Within PBEsol on r²SCAN+rVV10 geometries, a Pca2_1 Hf0.5Zr0.5O2 (111) slab in vacuum (8 cation layers) (polar along c, Hf and Zr ordered in alternate layers, positive face carrying 1 extra OH⁻ and negative face 1 extra H⁺ per 45 Å²) (remark: not checked against measurements) is found to have a γ_surf (mean of both faces, relative to the crystal and free H2O at 0 K) of 0.97 J/m^2, an E_form from bulk monoclinic P21/c and free molecular H2O at 0 K of 226.3 meV per cation, a bulk energy of the parent phase with respect to monoclinic P21/c bulk of 55.2 meV per cation and an E(products) − E(reactants) per pair of charges put on the faces when the bare slab takes up H2O of -2.678 eV.
Cl_C in diamond (C) (charge -2, spin 1/2, about Cs symmetry, nucleus: C with 4 C at 1.53 to 1.55 Å, 2.35 Å from the atom with the most spin) was studied in r²SCAN on HSE06 geometries (remark: in a test radical the isotropic part was over 25% off the all-electron value), where its isotropic HFCC for ¹³C equals 18.2 MHz and its anisotropic ¹³C HFC A_aniso (A∥ = A_iso + 2A_aniso) equals 1.26 MHz.
Within transition-state theory on r²SCAN+rVV10, the reaction [C8H20NSi]* + HfCp(NMe2)3 → NMe2* + [C8H20NSi]Hf(C5H5)(NMe2)2* (HfCp(NMe2)3 = (cyclopentadienyl)tris(dimethylamido)hafnium) at a full inhibitor layer of butyl(dimethylamino)dimethylsilane (bound by SiMe2(nBu)(NMe2) → SiC8H20N* + ½ H2; 2.0 per nm²) on bare tungsten(110) (1.48 nm² supercell, gas pressure 10 Pa) (remark: not checked against measurements; a structure isn't fully relaxed; from a constrained structure, not a true saddle; the final products' energy is unknown; with estimated vibrations) is found to have a log10 of the net rate per site in s⁻¹ at 150 °C, ignoring competing reactions of -48.3, a log10 of the net rate per site in s⁻¹ at 250 °C, ignoring competing reactions of -40.4 and a log10 of the net rate per site in s⁻¹ at 350 °C, ignoring competing reactions of -35.1.
the aqueous cleavage of the Sn-O bond of Sn(OH)3-OSn(OH)3 (a cluster model of SnO2) by water (helped by NH3) (3 further explicit waters, etchant at 1 mol/L, hydrolysis) was studied in PBE0-D3(BJ)/SMD//B3LYP-D4 (remark: this method missed its lab check; the metal has fewer neighbors than in many solids, so may react far more easily than its film; the metal may hold too few waters; ωB97M-V's barriers on metals are below measured ones; forms with a further bridge, which can be much lower, were left out), where its largest free energy barrier at 25 °C measured from the reactants or any preceding minimum equals 35.5 kJ/mol and its log10 of the pseudo-first-order Eyring rate constant per bond in s⁻¹ at 25 °C and 1 mol/L etchant equals 6.6.
An In atom (bonded to 5 O; 3.62 Å from the defect) at an O vacancy (charge +2; the missing O was bonded to 1 In and 2 Zn; nearest metals In at 2.4 Å, Zn at 2.4 Å, Zn at 2.7 Å, In at 3.6 Å and In at 3.7 Å) in amorphous In-Zn mixed oxide with a molar In-to-Zn ratio of 5:1 was studied in LAK on r²SCAN geometries (remark: such values missed their lab check, which had only other elements; a learned potential made the glass), where its ¹¹⁵In nuclear quadrupole coupling constant (C_Q) equals -61 MHz.
the reaction RuO(C6H6)* → Ru(C6H6)* + O* on Ru(10-15) was studied in r²SCAN+rVV10//rev-vdW-DF2 (remark: this method puts whole depositions too far uphill; a bond is so stretched that an adsorbate may be little more than its pieces), where its ΔE of reaction with adsorbates at infinite separation equals -0.61 eV.
layered h-Al0.75Sc0.25N (constrained flat) with 6.25 cat.% Be and charge-compensating nitrogen vacancies (2.08% of N sites) (σ = 0, single SQS configuration, Al33Sc12Be3N47) was studied in r²SCAN+rVV10, where its crystal volume per cation-sublattice site equals 21.06 Å³ and its c/a ratio equals 1.249.
a 3-atom Ta cluster on bare cubic TaN(100), distorted (lowest form found, unreacted with the surface) was studied in PBEsol (remark: the same calculation in r2SCAN+rVV10 missed its lab check; rests on an intact structure that is metastable against reacting with the surface; a soft, vacancy-free slab, unlike the real crystal), where its −E_form per atom of the adsorbed cluster, relative to isolated adatoms (positive = stable) equals 1.31 eV, its binding energy of one atom to the rest of the adsorbed cluster, relative to an isolated adatom (positive if bound) equals 1.82 eV, its excess energy per atom relative to the bulk metal equals 1.88 eV and its E_b = (E_slab + n E_atom − E_cluster/slab)/n equals 7.05 eV.
Within ωB97M-V//r²SCAN+rVV10, the reaction O-H* + HfCpCl3 → O-HfCl3* + CpH (HfCpCl3 = trichloro(cyclopentadienyl)hafnium) on OH-terminated amorphous TiO2 (4.1 OH nm⁻²) (1.46 nm² supercell) (remark: not checked against measurements; one patch of a glass that a learned potential made) is found to have an E(adsorbed products) − E(separated reactants) of -1.13 eV, a reaction energy from the separated reactants to the separated products of -0.47 eV and a reaction energy for desorption of the gaseous product of 0.66 eV.
Within r²SCAN+rVV10, a VN(001)/P4mm-KNbO3(001)/VN(001) capacitor under short-circuit boundary conditions (17 cation planes thick, ending in KO, rock-salt VN strained to fit the film, abrupt single-domain model, polarity named as it started, at the interface that the polarization points toward) (remark: not checked against measurements; the film lost most of its polarization as it relaxed) is found to have an out-of-plane separation Δz between the film's outermost cations and the electrode's terminating plane of 2.66 Å, an interface-plane rumpling on the electrode side of 0.82 Å, an areal charge density σ of the nearer electrode half from Bader analysis of 2.81 e/nm², a mean Bader charge q_Bader of the film's outermost O of -1.08 e and a maximum O–cation rumpling at the film's termination (positive for O outward) of 0.50 Å.
Within r²SCAN+rVV10, gadolinium-doped tetragonal HfO2 (space group P42/nmc) with Gd on 6.25% of its cation sites and compensating vacancies on 1.56% of its O sites (ε_xx = ε_yy = -2% referred to the polar phase's (001) plane, this phase's own lowest-energy orientation, one SQS realization, Hf30Gd2O63) is found to have an average transverse effective charge Z*_T of Gd of 4.05 e, an average transverse effective charge Z*_T of Hf of 5.26 e and an average transverse effective charge Z*_T of O of -2.64 e.
Within r²SCAN+rVV10, layer-doped t-HfO2 (P42/nmc, Al cation fraction 6.25%, adjacent cation planes parallel to the polar phase's ac plane filled in succession, charge compensated by vacancies on 1.56% of the O sublattice) (fully relaxed Hf30Al2O63 supercell) is found to have an effective coordination number of aluminum of 4.0, a mean bond length at Al sites of 1.797 Å, an effective coordination number of hafnium of 6.5, a mean bond length at Hf sites of 2.128 Å, an effective coordination number of oxygen of 3.1 and a mean bond length at O sites of 2.097 Å.
a single Al adatom on Si(111), with one H on each top Si atom was studied in HSE06//r²SCAN+rVV10 (remark: the same calculation in r2SCAN+rVV10 missed its lab check on barriers; the adatom is only metastable, as it can react with the surface; the program warned about an electronic state), where its lowest hopping diffusion barrier equals 0.059 eV.
Within r2SCAN, Al on In's site in bixbyite In2O3 (Ia-3) (in its lowest form at each charge) (remark: its two charges lie on unlike sites or axes; one charge would lose its carrier to a band; not checked against measurements) is found to have a trap level E_t − E_v (+1/0) of -0.18 eV, a rate of change with pressure of E_T − E_V for the (+1/0) level of -11 meV/GPa and a pressure coefficient of the energy separation from the (+1/0) level up to the CBM of 45 meV/GPa.
Within ωB97M-V//ωB97X-D3(BJ), the gas-phase dissociative ionization e⁻ + TaCl3(OH) → TaCl2(OH) + Cl⁺ + 2 e⁻ (remark: not checked against measurements; a ground state's spin is unsure; spin-contaminated) is found to have a thermochemical threshold E_th(0 K) of 17.20 eV.
An In atom (bonded to 5 O at 2.05 to 2.23 Å) in amorphous In-Ga mixed oxide with a molar In-to-Ga ratio of 3:1 (pristine structure from quench run 2) was studied in LAK on r²SCAN geometries (remark: such values missed their lab check, which had only other elements; a learned potential made the glass), where its ¹¹⁵In nuclear quadrupole coupling constant (C_Q) equals 181 MHz.